r²SCAN predicts that Zn0.53Sn0.39Ga0.08O1.43 glass (remark: a learned potential made the glass) has a static dielectric constant ε0 of 15.735.
r²SCAN gives Hf0.33Ta0.3Al0.27La0.1O1.96 glass (remark: a learned potential made the glass) a static dielectric constant ε0 of 17.498.
r²SCAN gives amorphous Al56Si30La14 oxide (remark: a learned potential made the glass) a static dielectric constant ε0 of 9.353.
r²SCAN predicts that amorphous Ta64Zr20Ti16 oxide (remark: a learned potential made the glass) has a static dielectric constant ε0 of 21.668.
r²SCAN gives Ge0.33S0.31Te0.29Se0.07 glass (remark: a learned potential made the glass) a static dielectric constant ε0 of 14.816.
r²SCAN gives S0.37Ge0.33Se0.3 glass (remark: a learned potential made the glass) a static dielectric constant ε0 of 7.190.
r²SCAN predicts that Al0.76Si0.12Zr0.12Ox glass (remark: a learned potential made the glass) has a static dielectric constant ε0 of 9.707.
r²SCAN gives Ta0.5Nb0.32W0.18O2.59 glass (remark: a learned potential made the glass) a static dielectric constant ε0 of 20.127.
r²SCAN gives silicon calcium lanthanum oxynitride glass (Si0.54Ca0.35La0.11O1.22N0.25) (remark: a learned potential made the glass) a static dielectric constant ε0 of 10.855.
r²SCAN gives amorphous Ta73Al27 oxide (remark: a learned potential made the glass) a static dielectric constant ε0 of 14.040.
r²SCAN gives Zr0.65Ta0.35O2.17 glass (remark: a learned potential made the glass) a static dielectric constant ε0 of 22.474.
r²SCAN predicts that Ta0.6Pb0.27Bi0.13O1.96 glass (remark: a learned potential made the glass) has a static dielectric constant ε0 of 21.018.
r²SCAN predicts that amorphous Zn76Mg24 oxide (remark: a learned potential made the glass) has a static dielectric constant ε0 of 11.465.
r²SCAN predicts that amorphous Zr70Sr30 oxynitride with 20% N (remark: a learned potential made the glass) has a static dielectric constant ε0 of 21.806.
r²SCAN predicts that amorphous Hf51Si37Al12 oxide (remark: a learned potential made the glass) has a static dielectric constant ε0 of 11.023.
r²SCAN gives SiNH glass (atomic ratio Si:N:H = 51:18:31, density 1.898 g/cm³) (remark: a learned potential made the glass) a static dielectric constant ε0 of 9.028.
r2SCAN+rVV10 predicts that S0.48Te0.27Ge0.25 glass (remark: a learned potential made the glass) has a static dielectric constant ε0 of 10.5.
r²SCAN gives amorphous B42Al28Si16Ca14 oxynitride with 11% N (remark: a learned potential made the glass) a static dielectric constant ε0 of 7.015.
r²SCAN gives Te0.44Sb0.29Ge0.2Se0.07 glass (remark: a learned potential made the glass) a static dielectric constant ε0 of 42.677.
r²SCAN predicts that Zr0.44Hf0.37Ta0.19O2.1 glass (remark: a learned potential made the glass) has a static dielectric constant ε0 of 23.043.
r²SCAN gives Si0.56Ge0.23Na0.21O1.69 glass (remark: a learned potential made the glass) a static dielectric constant ε0 of 5.152.
r²SCAN gives Hf0.72Mg0.21Si0.07O1.79 glass (remark: a learned potential made the glass) a static dielectric constant ε0 of 17.475.
r²SCAN predicts that Si0.64Mg0.29B0.07O1.68 glass (remark: a learned potential made the glass) has a static dielectric constant ε0 of 5.752.
r²SCAN predicts that amorphous Si56H44 at 1.927 g/cm³ (remark: a learned potential made the glass) has a static dielectric constant ε0 of 11.186.
r²SCAN predicts that amorphous Ge13S49Se27Te11 (remark: a learned potential made the glass) has a static dielectric constant ε0 of 8.508.
r²SCAN predicts that silicon aluminum oxynitride glass (Si0.53Al0.47O1.177N0.392) (remark: a learned potential made the glass) has a static dielectric constant ε0 of 7.090.
r²SCAN predicts that amorphous Ge11As6Se74Te9 (remark: a learned potential made the glass) has a static dielectric constant ε0 of 10.482.
r²SCAN predicts that S0.62Se0.17As0.15Sb0.06 glass (remark: a learned potential made the glass) has a static dielectric constant ε0 of 9.825.
r²SCAN gives amorphous Al55Si45 oxide (remark: a learned potential made the glass) a static dielectric constant ε0 of 6.276.
r²SCAN predicts that Ti0.7Al0.3O1.85 glass (remark: a learned potential made the glass) has a static dielectric constant ε0 of 20.544.
r²SCAN gives amorphous Zn52Ga24Al17Zr7 oxide (remark: a learned potential made the glass) a static dielectric constant ε0 of 11.940.
r²SCAN predicts that TiGeOx glass (Ti:Ge = 55:45) (remark: a learned potential made the glass) has a static dielectric constant ε0 of 16.051.